Computed values

Within r2SCAN ΔSCF on r2SCAN+rVV10 geometries, a Hf atom (bonded to 3 N and 5 C, and to O of the surface) of intact adsorbed HfCp(NMe2)3 on a-InGaZnO₄ (6.9 OH/nm²) (coverage 0.86 per nm²) (remark: its lab check passed, but had no case like this; one small patch, and a learned potential made the glass; the surface is metastable, as it has a lower form; its calibration, in a metal, may not carry over; less sure for a transition metal in a compound) is found to have a core-level Hf 4f7/2 binding energy (from the vacuum level of the adsorbate-free surface, calibrated to one measured line) of 20.87 eV.
the reaction Zn(N(CH3)2)(C2H5)* → Zn(N(CH3)2)* + C2H5* on W(110) was studied in harmonic transition-state theory on RPBE//rev-vdW-DF2, where its log10 of the forward rate constant in s⁻¹ (200 °C) equals 3.8, its log10 of the forward rate constant in s⁻¹ (300 °C) equals 5.1, its log10 of the forward rate constant in s⁻¹ (400 °C) equals 6.0, its log10 of the backward rate constant in s⁻¹ (300 °C, per site at unit coverages) equals 3.1 and its log10 of the reaction probability per collision from the gas (300 °C) equals -1.2.
Within r2SCAN+rVV10, bis(ethylbenzene)molybdenum adsorbed on a full inhibitor layer of butanethiol (bound by BuSH → C4H9S* + ½ H2; 5.9 per nm²) on bare Mo(110) surface (1.54 nm² cell) is found to have a shortest distance from the molecule's H to an inhibitor's H of 2.16 Å, a height of the precursor's Mo above the undisturbed layer's top heavy atom of 4.6 Å and a net Bader charge of the adsorbed molecule of 0.01 e.
the aqueous cleavage of the Si-H bond of Si(SiH3)(CH3)(OH)-H (a cluster model of silicon with carbon) by HF (3 further explicit waters, etchant at 1 mol/L, associative path) was studied in PBE0-D3(BJ)/SMD//B3LYP-D4 (remark: this method missed its lab check), where its Gibbs energy of the reactant complex relative to the separated reactants (25 °C) equals 16.8 kJ/mol, its Gibbs energy of the intermediate relative to the separated reactants (adduct, 25 °C) equals 69.7 kJ/mol, its Gibbs energy of the second transition state relative to the separated reactants (Si-H breaks and H transfer, 25 °C) equals 65.4 kJ/mol and its Gibbs energy of the product complex relative to the separated reactants (25 °C) equals -71.0 kJ/mol.